Q: What does rev-vdW-DF2 give for the reaction Al(CH3CH(CH2)CH3)* + H* → Al* + CH3CH(CH3)CH3* on Al-terminated Al3Ti(110) (remark: this method puts whole depositions too far uphill)?
A: The reaction energy (each species adsorbed separately) is -0.05 eV.

Task: estimate the ωB97M-V//ωB97X-D3(BJ) result for the gas-phase reaction MoFCl⁻ → MoF + Cl⁻ (remark: not checked against measurements).
Answer: dissociation energy at 0 K 2.35 eV

Task: estimate the transition-state theory on rev-vdW-DF2//r²SCAN+rVV10 result for the reaction [C4H9O3P]H* + MoO2Cl2 → [C4H9O3P]MoO2Cl* + HCl at a full inhibitor layer of butylphosphonic acid (bound by BuPO3H2 + OH* → PC4H10O3* + H2O; 3.4 per nm²) on amorphous TiO2 with 4.1 OH per nm² (1.46 nm² cell, gas at 10 Pa) (remark: not checked against measurements; a chelated product may be lower; from a constrained structure, not a true saddle; one patch of a glass that a learned potential made; the products lie above the transition state; the separated products may be too high; with estimated vibrations).
Answer: log10 of the net rate per site in s⁻¹, ignoring competing reactions (250 °C) -2.0, log10 of the net rate per site in s⁻¹, ignoring competing reactions (400 °C) -1.1 and log10 of the net rate per site in s⁻¹, ignoring competing reactions (550 °C) -0.6

Q: What does r2SCAN meta-GGA give for a Ga atom (bonded to 4 O; 3.09 Å from the defect) at interstitial H (charge -1; as H on metal; nearest metals Ga at 1.7 Å, In at 2.0 Å, In at 2.7 Å, Ga at 3.1 Å and Ga at 3.1 Å) in melt-quenched amorphous InGaZnO4 (quench rate 270 K/ps) (remark: not checked against measurements; a learned potential made the glass; usually not the lowest form at this charge; without the cell's charged background, about 0.2 eV higher per unit of positive charge; with the core hole its sign may differ)?
A: The initial-state Ga 1s binding-energy shift (relative to its element's mean in the defect-free film) is 0.17 eV and the initial-state Ga 1s binding-energy shift (relative to the same atom without the defect) is 0.01 eV.